Simulation summary

According to HSE03, the (110) surface of ZrPd2Ag (space group P4/mmm) (9.7 Å film) has a computed band gap of 0.00 eV. According to HSE12s, the (110) surface plane of Li<sub>2</sub>CaI<sub>4</sub> (space group No. 12) (4.3 Å thick layer) has a computed band gap of 4.71 eV. At the HSE06 hybrid DFT level, nickel molybdate (space group No. 63) shows a computed band gap of 4.27 eV. Experiment gives NiMoO4 (C2/m) an optical gap of 2.81 eV (powder, UV-Vis diffuse reflectance). At the HSE06 hybrid DFT level, the (10-10) surface plane of Ti<sub>6</sub>SnSb<sub>2</sub> (space group No. 189) (12.4 Å thick layer) shows a computed band gap of 0.00 eV. According to HSEsol+SOC, the (11-20) surface plane of MgScAu<sub>2</sub>Si<sub>2</sub> (space group No. 187) (4.2 Å thick layer) has a computed band gap of 0.00 eV. According to HSE12, In<sub>4</sub>P<sub>3</sub>As (space group No. 160) has a computed band gap of 1.26 eV. According to r²SCAN-L, KLa<sub>2</sub>MnO<sub>5</sub> (space group No. 71) has a computed band gap of 0.00 eV. According to GGA-PBEsol, the (100) surface plane of Mg<sub>2</sub>HfO<sub>4</sub> (space group No. 12) (10.6 Å thick layer) has a computed band gap of 3.98 eV. At the HSEsol level, the (11-20) surface plane of KLi<sub>2</sub>AcBi<sub>2</sub> (space group No. 164) (9.8 Å thick layer) shows a computed band gap of 1.08 eV. According to HSEsol+SOC, the (100) surface of FrCdP (space group P4/nmm) (11.2 Å film) has a computed band gap of 0.64 eV. At the GGA-PBEsol level, Y<sub>6</sub>Ir<sub>3</sub>CoNi<sub>2</sub>Zn<sub>3</sub> (space group No. 44) shows a computed band gap of 0.00 eV. At the r²SCAN+SOC level, the (10-11) surface plane of Mg<sub>6</sub>PtAg<sub>2</sub> (space group No. 164) (3.7 Å thick layer) shows a computed band gap of 0.00 eV. At the DFT-LDA level, the (100) surface plane of TlSe-type InGaSe<sub>2</sub> (4.1 Å thick layer) (remark: doubtful: the gap is so narrow that the bands may be crossed or inverted) shows a computed band gap of 0.12 eV. According to HSE06 hybrid DFT, Zn<sub>4</sub>Sn<sub>3</sub>SiP<sub>8</sub> (space group No. 5) has a computed band gap of 1.93 eV. At the r2SCAN meta-GGA level, the (11-20) surface plane of NaCrSe<sub>2</sub> (space group No. 160) (5.6 Å thick layer) shows a computed band gap of 0.00 eV. At the HISS level, MgCd<sub>2</sub>Hg<sub>2</sub>Te<sub>5</sub> (space group No. 44) shows a computed band gap of 1.38 eV.